DFT results

formula, system, method, remark, result
amorphous HfO2 with 6.7 OH per nm², "reaction O-H* + ZrCp(NMe2)3 → O-Zr(C5H5)(NMe2)2* + HNMe2 (ZrCp(NMe2)3 = (cyclopentadienyl)tris(dimethylamido)zirconium), 1.19 nm² cell, gas at 10 Pa", transition-state theory on ωB97M-V//r2SCAN+rVV10, r2SCAN+rVV10 missed its lab check on sticking probabilities; an upper limit; includes a rearrangement of the surface; no saddle was found; one patch of a glass that a learned potential made, "log10 of the net rate per site in s⁻¹, ignoring competing reactions (150 °C) 4.2; log10 of the net rate per site in s⁻¹, ignoring competing reactions (250 °C) 4.1; log10 of the net rate per site in s⁻¹, ignoring competing reactions (350 °C) 4.1; log10 of the net rate per site in s⁻¹, ignoring competing reactions (450 °C) 4.0"
"amorphous WO3, OH coverage 4.1 nm⁻² (native WOx model)", "reaction O-H* + HfCp(OMe)3 → O-Hf(C5H5)(OMe)2* + MeOH (HfCp(OMe)3 = (cyclopentadienyl)trimethoxohafnium), 1.46 nm² cell, gas at 10 Pa", transition-state theory on ωB97M-V//r2SCAN+rVV10, r2SCAN+rVV10 missed its lab check on sticking probabilities; a structure isn't fully relaxed; an upper limit; no saddle was found; one patch of a glass that a learned potential made; the adsorbed molecule has a nearly broken bond, "log10 of the net rate per site in s⁻¹, ignoring competing reactions (150 °C) 4.1; log10 of the net rate per site in s⁻¹, ignoring competing reactions (250 °C) 4.1; log10 of the net rate per site in s⁻¹, ignoring competing reactions (350 °C) 4.1; log10 of the net rate per site in s⁻¹, ignoring competing reactions (450 °C) 4.0"
"W (110), bare", "reaction Hf(NEtMe)4 → C12H31HfN4* + H* (by C-H scission; Hf(NEtMe)4 = tetrakis(ethylmethylamido)hafnium) at a full inhibitor layer of ethanol (bound by EtOH → C2H5O* + ½ H2; 6.7 per nm²), less one molecule per cell,, 1.48 nm² cell, gas at 10 Pa", transition-state theory on optB88-vdW//r2SCAN+rVV10, not checked against measurements; assumes that the H is carried off; the reference layer relaxed to a lower form; with estimated vibrations, "log10 of the net rate per site in s⁻¹, ignoring competing reactions (150 °C) -17.2; log10 of the net rate per site in s⁻¹, ignoring competing reactions (250 °C) -15.3; log10 of the net rate per site in s⁻¹, ignoring competing reactions (350 °C) -14.0"
amorphous Si3N4 with 4.3 NH2 and 4.3 NH per 100 Å² of surface, "reaction [C5H7O2]* + WCl5 → Cl* + [C5H7O2]WCl4 at a full inhibitor layer of acetylacetone (enol) (bound by Hacac + NH2* → C5H7O2* + NH3; 3.4 per nm²), 1.16 nm² cell, gas at 10 Pa", transition-state theory on rev-vdW-DF2//r2SCAN+rVV10, "not checked against measurements; a higher saddle may lie on the way; from a constrained structure, not a true saddle; its edge-sharing tetrahedra may be unusually reactive; one patch of a glass that a learned potential made; the slab has a lower form; with estimated vibrations", "log10 of the net rate per site in s⁻¹, ignoring competing reactions (250 °C) -27.0; log10 of the net rate per site in s⁻¹, ignoring competing reactions (400 °C) -21.1; log10 of the net rate per site in s⁻¹, ignoring competing reactions (550 °C) -17.6"
"Ru (0001), bare", "reaction BuPO3H2 → C4H10O3P* + H* (by C-H scission; BuPO3H2 = butylphosphonic acid), 1.01 nm² cell, gas at 10 Pa", transition-state theory on r2SCAN+rVV10, this method missed its lab check on sticking probabilities; assumes that the H is carried off; crowded by its periodic images; with estimated vibrations, "log10 of the net rate per site in s⁻¹, ignoring competing reactions (150 °C) 4.3; log10 of the net rate per site in s⁻¹, ignoring competing reactions (250 °C) 4.3; log10 of the net rate per site in s⁻¹, ignoring competing reactions (350 °C) 4.3; log10 of the net rate per site in s⁻¹, ignoring competing reactions (450 °C) 4.2"
"Cu (111), bare", "reaction Ru(EtCp)2 → Ru(EtCp)* + EtCp* (Ru(EtCp)2 = bis(ethylcyclopentadienyl)ruthenium) at a full inhibitor layer of butylamine (bound by BuNH2 → C4H10N* + ½ H2; 6.1 per nm²), 1.48 nm² cell, gas at 10 Pa", transition-state theory on r2SCAN+rVV10, "not checked against measurements; a surface atom is drawn up, over an unknown barrier; from a constrained structure, not a true saddle; its electronic state is in doubt; the final products' energy is unknown; with estimated vibrations", "log10 of the net rate per site in s⁻¹, ignoring competing reactions (150 °C) -50.3; log10 of the net rate per site in s⁻¹, ignoring competing reactions (250 °C) -40.8; log10 of the net rate per site in s⁻¹, ignoring competing reactions (350 °C) -34.3"
a-Al2O3 slab with 7.2 surface OH per nm², "reaction HfCp2Cl2 → Hf(C5H5)2Cl* + Cl* (HfCp2Cl2 = dichlorobis(cyclopentadienyl)hafnium), 1.11 nm² cell, gas at 10 Pa", transition-state theory on ωB97M-V//r2SCAN+rVV10, "r2SCAN+rVV10 missed its lab check on sticking probabilities; one patch of a glass that a learned potential made; the product can fall back, so it assumes a further step that takes 1 s; the product isn't quite the equation's; the slab has a lower form", "log10 of the net rate per site in s⁻¹, ignoring competing reactions (150 °C) 0.6; log10 of the net rate per site in s⁻¹, ignoring competing reactions (250 °C) -0.4; log10 of the net rate per site in s⁻¹, ignoring competing reactions (350 °C) -2.6; log10 of the net rate per site in s⁻¹, ignoring competing reactions (450 °C) -4.3"
bare TiN(100) surface, "reaction [C4H9S]* + Zr(NMe2)4 → NMe2* + [C4H9S]Zr(NMe2)3 (Zr(NMe2)4 = tetrakis(dimethylamido)zirconium) at a full inhibitor layer of butanethiol (bound by BuSH → C4H9S* + ½ H2; 5.6 per nm²), less one molecule per cell,, 1.78 nm² cell, gas at 10 Pa", transition-state theory on optB88-vdW//r2SCAN+rVV10, "not checked against measurements; a higher saddle may lie on the way; from a constrained structure, not a true saddle; its electronic state is in doubt; other bonds change too; the reference layer relaxed to a lower form; with estimated vibrations", "log10 of the net rate per site in s⁻¹, ignoring competing reactions (150 °C) -37.8; log10 of the net rate per site in s⁻¹, ignoring competing reactions (250 °C) -32.0; log10 of the net rate per site in s⁻¹, ignoring competing reactions (350 °C) -28.1"
"NH2/OH/NH-terminated amorphous Si2N2O (1.7, 3.4 and 3.4 groups/nm², respectively)", "reaction N-H* + Si3H8 → N-SiH(SiH3)2* + H2, 1.18 nm² cell, gas at 10 Pa", transition-state theory on HSE06-D3(BJ)//r2SCAN+rVV10, r2SCAN+rVV10 missed its lab check on sticking probabilities; its edge-sharing tetrahedra may be unusually reactive; one patch of a glass that a learned potential made; the slab has a lower form; with estimated vibrations, "log10 of the net rate per site in s⁻¹, ignoring competing reactions (150 °C) -13.0; log10 of the net rate per site in s⁻¹, ignoring competing reactions (250 °C) -10.8; log10 of the net rate per site in s⁻¹, ignoring competing reactions (350 °C) -9.3; log10 of the net rate per site in s⁻¹, ignoring competing reactions (450 °C) -8.2"
"methylated amorphous SiO2 (a model of SiOCH), with 2.8 Si-CH3 and 1.4 OH per nm²", "reaction O-H* + Ru(EtCp)2 → O-Ru(EtCp)* + EtCpH (Ru(EtCp)2 = bis(ethylcyclopentadienyl)ruthenium) at a full inhibitor layer of butyltrihydroxysilane (bound by Si(nBu)(OH)3 → SiC4H11O3* + H*; 2.8 per nm²), less one molecule per cell,, 1.45 nm² cell, gas at 10 Pa", transition-state theory on optB88-vdW//r2SCAN+rVV10, not checked against measurements; one patch of a glass that a learned potential made; the slab may have a lower form; with estimated vibrations, "log10 of the net rate per site in s⁻¹, ignoring competing reactions (150 °C) -19.2; log10 of the net rate per site in s⁻¹, ignoring competing reactions (250 °C) -15.8; log10 of the net rate per site in s⁻¹, ignoring competing reactions (350 °C) -13.4"
bare Mo(110), "reaction BuNH2 → C4H10N* + H* (by C-H scission; BuNH2 = butylamine), 1.12 nm² cell, gas at 10 Pa", transition-state theory on r2SCAN+rVV10, this method missed its lab check on sticking probabilities; assumes that the H is carried off, "log10 of the net rate per site in s⁻¹, ignoring competing reactions (150 °C) 4.5; log10 of the net rate per site in s⁻¹, ignoring competing reactions (250 °C) 4.4; log10 of the net rate per site in s⁻¹, ignoring competing reactions (350 °C) 4.4; log10 of the net rate per site in s⁻¹, ignoring competing reactions (450 °C) 4.4"
"Cu2O(100) model of the Cu native oxide, with 5.6 bridging OH sites per nm²", "reaction [C4H9O3P]H* + MoCl5 → [C4H9O3P]MoCl4* + HCl at a full inhibitor layer of butylphosphonic acid (bound by BuPO3H2 + OH* → PC4H10O3* + H2O; 5.6 per nm²), 1.43 nm² cell, gas at 10 Pa", transition-state theory on optB88-vdW//r2SCAN+rVV10, "not checked against measurements; from a constrained structure, not a true saddle; the adsorbed precursor is ionized, so this holds only at about one per cell; the final products' energy is unknown; with estimated vibrations", "log10 of the net rate per site in s⁻¹, ignoring competing reactions (250 °C) -40.8; log10 of the net rate per site in s⁻¹, ignoring competing reactions (400 °C) -31.6; log10 of the net rate per site in s⁻¹, ignoring competing reactions (550 °C) -25.8"